Simulation summary

Fe2Ga2S5, chromium substituting for iron in a sheet, site fraction 1/8 by DFT-PBEsol (remark: not the ground state) -> work function φ 3.83 eV
trigonal Rh2Al3 (space group P-3m1), (0001) slab, 10.2-Å-thick slab by DFT-PBEsol -> work function φ 4.50 eV
LiScPdSn (space group F-43m), (110) surface, 4.6 Å film by DFT-PBEsol -> work function φ 3.11 eV
tetragonal HfZr2C3 (space group I4/mmm), (110) slab, 9.3-Å-thick slab by r2SCAN+D3(BJ)+SOC -> work function φ 3.93 eV
tetragonal BaPt2Ga2 (space group P4/nmm), (100) slab, 8.9-Å-thick slab by DFT (LDA) -> work function φ 3.29 eV
orthorhombic WCo5Pt6 (space group Cmmm), (010) slab, 11.3-Å-thick slab by r2SCAN+rVV10 -> work function φ 4.91 eV
AgIn5, (110) film, about 9 Å thick, with Cd for the outermost In by DFT (LDA) -> work function φ 4.37 eV
ScAu2Al (space group Fm-3m), (110) surface, 6.9 Å film by r2SCAN+D3(BJ) -> work function φ 4.07 eV
hexagonal BaPtZn (space group P63/mmc), (11-20) slab, 6.6-Å-thick slab by optPBE-vdW -> work function φ 3.17 eV
tetragonal BaPdSi3 (space group I4mm), (100) slab, 8.7-Å-thick slab by MS-PBEl -> work function φ 3.39 eV
tetragonal TiTe (space group P4/nmm), nanosheet, 3-layer-thick film by HISS -> work function φ 3.95 eV
Rh2CoAl, (11-20) slab, thickness: approx. 8 Å by DFT-r2SCAN (remark: doubtful) -> work function φ 4.43 eV
tetragonal PtAgCu2 (space group P4/mmm), (110) slab, 3.9-Å-thick slab by rev-vdW-DF2 (remark: doubtful) -> work function φ 5.29 eV
η-AuSn4 (space group Ccce), (100) slab, 6.6-Å-thick slab by DFT-r2SCAN -> work function φ 4.23 eV
orthorhombic TiNb5 (space group Cmmm), (100) slab, 6.9-Å-thick slab by DFT-PBEsol -> work function φ 4.67 eV
TaVSi (space group Pnma), (001) surface, 15.7 Å film by HSE12s -> work function φ 4.25 eV
rhombohedral Sc4Rh2CuZn (space group R-3m), (10-10) slab, 6.6-Å-thick slab by r2SCAN+rVV10 -> work function φ 3.48 eV
Ta2NbP, (010) slab, thickness: approx. 14 Å, indexing: ordered cell, substitution: V for outermost Nb by DFT-r2SCAN -> work function φ 4.58 eV
Ru4AuAl5 (space group P4/mmm), (110) surface, 8.6 Å film by DFT-PBEsol -> work function φ 4.83 eV
WCu4Al3 (space group P4/mmm), (110) surface, 9.7 Å film by AM05 -> work function φ 4.28 eV
rhombohedral TiTa2NbMo4 (space group R-3m), (11-20) slab, 11.3-Å-thick slab by DFT (LDA) -> work function φ 4.47 eV
rhombohedral ZrTi3Te8 (space group R-3m), nanosheet, 3-layer-thick film by r2SCAN+D3(BJ) -> work function φ 4.99 eV
tetragonal Hf4TiZn5 (space group P4/mmm), (110) slab, 9.1-Å-thick slab by HISS+SOC (remark: doubtful: the k-mesh, or the interpolation on it, may be too coarse) -> work function φ 4.41 eV
tetragonal TiNb (space group P4/nmm), (001) slab, 6.4-Å-thick slab by DFT-r2SCAN -> work function φ 3.29 eV